Computed values

isotropic Eliashberg theory in r2SCAN predicts that Sc8C2N3 (C2/m) has a superconducting temperature by isotropic Eliashberg theory in r2SCAN of 0.0 K.
isotropic Eliashberg theory in r2SCAN predicts that technetium germanide (Tc2Ge) (I4/mmm) has a superconducting temperature by isotropic Eliashberg theory in r2SCAN of 2.7 K.